DFT results

r2SCAN meta-GGA gives SrBiGaO5 (space group C2/c) an electron effective mass mn* (density of states) of 0.38 m0, a NC (300 K) of 6e+18 cm⁻³, a gap to the next-higher conduction band of 2.12 eV, a valence-band hole effective mass of 3.6 m0, a hole density-of-states effective mass of 7.9 m0 and an effective valence band density of states (300 K) of 5.5e+20 cm⁻³.
r2SCAN meta-GGA gives ZnSc5Se4 (space group I4/m, tetragonal) a Zn-3d N(EF) per eV per Zn atom of 0.012, a Sc-3d N(EF) per eV per Sc atom of 0.51 and a Se-4p N(EF) per eV per Se atom of 0.055.
r2SCAN+rVV10 predicts that Cu2Te3 (space group R-3m, rhombohedral) has a stiffness coefficient c11 of 111 GPa, a stiffness coefficient c12 of 45.5 GPa, a stiffness coefficient c13 of 51.5 GPa, a stiffness coefficient c33 of 78.9 GPa, a stiffness coefficient c44 of 8.6 GPa and a stiffness coefficient c14 of -7.9 GPa.
r2SCAN meta-GGA predicts that MgHf4Co5 (space group P4/mmm, tetragonal) (remark: metallic, and in good metals electrons carry most of the heat) has a Pugh's ductility index (B/G) of 1.60, a longitudinal sound velocity of 4.66 km/s, a speed of sound (transverse waves) of 2.72 km/s, an average sound velocity of 3.02 km/s, a Debye temp. of 360 K and a minimal lattice thermal conductivity (k_min) of 0.90 W/mK.
r2SCAN+rVV10 gives Bi2CuZrS5 (space group Cmc21) a Bi-6s N(EF) per eV per Bi atom of 0.006, a Bi-6p N(EF) per eV per Bi atom of 0.59, a Cu-3d N(EF) per eV per Cu atom of 0.039, a Zr-4d N(EF) per eV per Zr atom of 0.34 and a S-3p N(EF) per eV per S atom of 0.073.
r2SCAN meta-GGA gives Ca3LaAg2 (space group Pmc21, orthorhombic) an intraband plasma frequency of 2.02 eV, a square root of the mean-square Fermi velocity of 2.14 ×10⁵ m/s, a product of resistivity and mean free path of 27.9 ×10⁻¹⁶ Ω m², a lowest plasma frequency ωp of 1.70 eV, a largest intraband plasma frequency of 2.39 eV and a product of resistivity and electron mean free path along the most favourable axis of 21.8 ×10⁻¹⁶ Ω m².
r2SCAN meta-GGA gives the 99Ru Mössbauer parameters of Ru3CuGa4 (space group Pmmm, orthorhombic) a mean IS (vs. metallic Ru) of -0.64 mm/s.
r2SCAN meta-GGA predicts that La2RhGa (space group P21/m, monoclinic) has a reflectance at 450 nm of 49 %, a reflectance at 550 nm of 48 %, a reflectance at 633 nm of 53 % and a reflectance at 650 nm of 54 %.
r2SCAN meta-GGA predicts that Ba7Nb3O15 (space group P1, triclinic) has an average Bader charge of Ba of 1.58 e, an average Bader charge of Nb of 2.77 e and an average Bader charge of O of -1.29 e.
r2SCAN meta-GGA predicts that Y2Pt3AlSi4 (space group P-4m2, tetragonal) has an ε2 at 0.5 eV excluding the intraband (Drude) term of 54, an ε2 at 0.75 eV excluding the intraband (Drude) term of 29, an ε2 at 1 eV excluding the intraband (Drude) term of 22, an ε2 at 1.25 eV excluding the intraband (Drude) term of 19, an ε2 at 1.5 eV excluding the intraband (Drude) term of 14 and an ε2 at 2 eV excluding the intraband (Drude) term of 15.
r2SCAN meta-GGA gives Mo3S4 (space group R-3, rhombohedral) a stiffness coefficient c15 of -3.6 GPa.
r2SCAN meta-GGA predicts that NaTi2(AsO4)3 (space group R-3c) has an electric field gradient (EFG) Vzz at sodium nuclei of -1.10 ×10²¹ V/m², a (Vxx − Vyy)/Vzz at the Na site of 0.00, a size of the Na NMR quadrupolar coupling CQ of 2.76 MHz, a highest nuclear quadrupole resonance frequency of sodium of 1.38 MHz, an electric field gradient (EFG) Vzz at titanium nuclei of 0.06 ×10²¹ V/m² and a (Vxx − Vyy)/Vzz at the Ti site of 0.00.
r2SCAN+rVV10 gives K3TaPo2Se2 (space group Fmm2) a barycentre of the filled part of the Se 4p band referenced to the valence band edge Ev of -2.12 eV.
r2SCAN meta-GGA predicts that Y2Co3AlGe4 (space group P-4m2, tetragonal) has a heat of formation of -0.51 eV/atom.
r2SCAN meta-GGA gives AuGeTeO6 (space group C2/c, monoclinic) a stiffness coefficient c11 of 283 GPa, a stiffness coefficient c12 of 127 GPa, a stiffness coefficient c13 of 64.0 GPa, a stiffness coefficient c22 of 244 GPa, a stiffness coefficient c23 of 51.9 GPa and a stiffness coefficient c33 of 123 GPa.
r2SCAN meta-GGA gives AuNpN (space group P4/nmm, tetragonal) a density of states at the Fermi energy including spin-orbit interaction of 0.46 per eV per atom.
r2SCAN meta-GGA predicts that FePd2Se2 (space group Ibam, orthorhombic) has a modulus of rigidity of 33.3 GPa, an elastic modulus (E) of 89.3 GPa, a Poisson's ratio ν of 0.34, a calculated density of 8.49 g/cm3, a bulk modulus of 91.7 GPa and a universal anisotropy index (5G_V/GR + KV/KR − 6) of 0.25.
r2SCAN meta-GGA predicts that Zr2MoB6 (space group P6/mmm, hexagonal) has a modulus of rigidity of 209 GPa, an elastic modulus (E) of 495 GPa, a Poisson's ratio ν of 0.18, a calculated density of 6.50 g/cm3, a bulk modulus of 259 GPa and a universal anisotropy index (5G_V/GR + KV/KR − 6) of 0.21.
r2SCAN meta-GGA predicts that Er2CuGe6 (space group Amm2) has an unscreened Drude plasma frequency ħω_p of 4.02 eV, a smallest principal Drude plasma energy ħω_p of 2.95 eV, a position of the lowest plasmon resonance of 16.23 eV, a −ε′/ε″ (633 nm) of 0.22, an αs (opaque sample) of 35 % and a T_lum (film thickness 10 nm) of 20 %.
r2SCAN+rVV10 shifted to the HSE06 gap predicts that GeBrCl (space group P-1, triclinic) has a refractive index at 589 nm at 21° to the c axis of 2.11, a refractive index for 589 nm light polarised at an angle of 41° to the a-axis of 2.27 and a n(589 nm) at 20° from the b axis of 2.45.
r2SCAN meta-GGA gives Ca2SnN (space group Cmcm, orthorhombic) a density of states at the Fermi energy including spin-orbit interaction of 0.17 per eV per atom.
r2SCAN+rVV10 shifted to the HSE06 gap gives C4H4Ag2O4S (space group P21/c, monoclinic) a n∞ of 1.89, a clamped-ion dielectric permittivity ε(∞) of 3.56, a n(589 nm) of 1.93, a Δn (long-wavelength limit) of 0.145, a refractive-index anisotropy at 589 nm of 0.155 and an Abbe number (νd) of 32.
HSE06 hybrid DFT gives KPbPdF6 (space group Imma, orthorhombic) a calculated Eg^dir of 3.08 eV.
r2SCAN meta-GGA gives Sr3AgAu2 (space group Cmmm, orthorhombic) a Sr-4d N(EF) per eV per Sr atom of 0.94, an Ag-4d N(EF) per eV per Ag atom of 0.034 and an Au-5d N(EF) per eV per Au atom of 0.051.
r2SCAN meta-GGA gives DyPdZn (space group P-62m) a nearest-neighbour Pd–Zn distance of 2.63 Å and a nearest-neighbour Dy–Pd distance of 2.91 Å.
r2SCAN meta-GGA predicts that SrNi2BiSb (space group P21/m, monoclinic) has a density of states at the Fermi level of 0.55 per eV per atom.
r2SCAN meta-GGA gives Ba2Gd(CO3)2F3 (space group Pbcn, orthorhombic) an energy above the ground-state hull of 0.0 meV per atom, a cohesive energy of 6.10 eV/atom and a calculated density of 5.13 g/cm3.
r2SCAN+rVV10 gives C16H20Gd2O20S2 (space group P-1, triclinic) a mean Gd spin magnetic moment including the spin polarization it induces of 7 μB.
HSE06 hybrid DFT predicts that C9H10NO12Tb (space group P-1, triclinic) (remark: 4f levels left out) has a calculated energy band gap of 4.61 eV.
r2SCAN meta-GGA gives K2BaHgF6 (space group P21/c, monoclinic) a heat of formation of -2.87 eV/atom.
r2SCAN meta-GGA predicts that Hf3Au2Zn4 (space group C2/m) has a V/N of 17.1 A^3/atom.
r2SCAN meta-GGA predicts that TlAuCl4 (space group C2/c, monoclinic) has a r2SCAN gap without SOC of 1.67 eV.